Calculated properties

| Crystal | Space group | Case | Functional | Remark | Result |
|---|---|---|---|---|---|
| Ca2ZnBiN | P4/mmm | - | DFT-r2SCAN | - | rms displacement of N along c at 298 K 0.086 Å; 298 K rms displacement ⟨u_⊥c²⟩^(1/2) of nitrogen atoms 0.091 Å |
| Ba₂InS₅Y | Cmc2₁ | - | DFT-r2SCAN | - | NLO coefficient d_powder 5.86 pm/V; maximum second-order NLO coefficient d for co-polarized fundamental and SH waves 10.3 pm/V; Miller δ 0.072 pm/V |
| Ge₂La₆S₁₄Zn | P3 | - | DFT-r2SCAN | - | largest linear electro-optic coefficient 1.01 pm/V; largest product of the cubed refractive index and the Pockels coefficient 16.8 pm/V; max. EO figure of merit n³r/εr (εr parallel to the field) 0.67 pm/V |
| Ga₂Se₃TeZn | P1 | - | DFT-r2SCAN | signs depend on the cell's orientation | NLO coefficient d14 -47.9 pm/V; NLO coefficient d32 -11.7 pm/V; NLO coefficient d11 -8.18 pm/V; NLO coefficient d23 7.09 pm/V; NLO coefficient d13 -6.23 pm/V; NLO coefficient d12 3.98 pm/V |
| Ga₃PSe₃ | Pmn2₁ | - | DFT-r2SCAN | - | vibrational free energy at 50 K 34 meV per atom; vibrational free energy at 100 K 29 meV per atom; vibrational free energy at 200 K 10 meV per atom; vibrational free energy at 298 K -19 meV per atom; vibrational free energy at 600 K -152 meV per atom; vibrational free energy at 1000 K -388 meV per atom |
| Ruddlesden-Popper Al₂La₂O₇Sr | - | absolute temperature 300 K | DFT-r2SCAN | - | lattice thermal conductivity along the a axis 9.3 W m-1 K-1; κph ∥ b 9.3 W m-1 K-1; κ_lat (c axis) 6.7 W m-1 K-1 |
| ZnBe2S3 | Fdd2 | - | DFT-r2SCAN | signs depend on the cell's orientation | ionic part of the EO coefficient r13 -0.21 pm/V; ionic part of the EO coefficient r23 0.23 pm/V; ionic part of the EO coefficient r42 0.27 pm/V; ionic part of the EO coefficient r51 -0.32 pm/V; ionic part of the EO coefficient r33 -0.04 pm/V |
| half-Heusler AuDyPb | - | - | r2SCAN with spin–orbit coupling | The undoped crystal's own electrons and holes change the coefficient by 10 μV/K or more up to 10²⁰ per cm³ at 300 K, up to 10²⁰ at 600 K and up to 10²⁰ at 900 K, and the second set's often at heavier doping and lower temperature too. Those values, of which some even have their sign reversed, hang on the overlap, and on giving electrons and holes the same relaxation time. r2SCAN can close a real gap. In the DFT code and without spin-orbit coupling, HSE06 gives these bands no gap | number density of carriers of each sign without doping at 300 K 7.2e+19 per cm³; number density of carriers of each sign without doping at 600 K 1.1e+20 per cm³; number density of carriers of each sign without doping at 900 K 1.5e+20 per cm³ |
| Ba₂CoInO₅ | P2₁ | absolute temperature 300 K | r2SCAN+U | - | median group speed of heat-carrying modes in the direction of poorest heat conduction 1.6 km s⁻¹; median lifetime of heat-carrying phonons along the direction of lowest thermal conductivity 16 ps |
| ZrO2 | Pnma | - | DFT-r2SCAN | - | average Zr vibrational frequency ωav 232 cm-1; average O vibrational frequency ωav 458 cm-1 |
| vanadium(V) oxide (V₂O₅) | Fdd2 | n-type conduction | r2SCAN with spin–orbit coupling | - | (PF/τ)_max (300 K) 14 ×10¹⁰ W/(m K² s); (PF/τ)_max (600 K) 21 ×10¹⁰ W/(m K² s); (PF/τ)_max (900 K) 24 ×10¹⁰ W/(m K² s) |
| BaCaO₉P₂V | P2₁/c | - | r2SCAN+U and HSE06 | - | highest polar longitudinal optical phonon frequency 1195 cm-1 |
| Ba₂Fe₂LiN₃ | C2/c | - | DFT-r2SCAN | - | Li a-axis RMS displacement at 298 K 0.126 Å; Li rms displacement from equilibrium along b, ⟨u_b²⟩^(1/2), at 298 K 0.131 Å; rms displacement of Li along c at 298 K 0.118 Å; Ba a-axis RMS displacement at 298 K 0.096 Å; Ba rms displacement from equilibrium along b, ⟨u_b²⟩^(1/2), at 298 K 0.090 Å; rms displacement of Ba along c at 298 K 0.098 Å |
| Ga8As7N | F-43m | at 300 K | DFT-r2SCAN | metallic, and in good metals electrons carry most of the heat; the lattice part leaves out scattering by electrons, so may be too high | κ_lat 18 W m-1 K-1; lattice thermal conductivity κ_pure of isotopically pure material 18 W m-1 K-1; phonon thermal conductivity κph in grains of size 100 nm 8.1 W m-1 K-1; phonon thermal diffusivity Dph 10 mm²/s; volumetric heat capacity at constant volume 1.80 MJ/(m³ K); heat-capacity-weighted anharmonic linewidth-to-frequency ratio in percent 0.77 |
| Bi₂Ca₂O₂Se₃ | C2/m | - | HSE06 with spin–orbit coupling | - | Seebeck coefficient S (undoped, DOS scattering, 600 K) 693 μV/K; Seebeck coefficient S (undoped, DOS scattering, 900 K) 491 μV/K |
| Mg6FeO8 | Fm-3m | - | r2SCAN+U and HSE06 | - | strongest infrared line wavenumber 432 cm-1; intensity of the strongest infrared line 3508 km/mol; total intensity of the IR-active modes 8362 km/mol; highest polar longitudinal optical phonon frequency 711 cm-1 |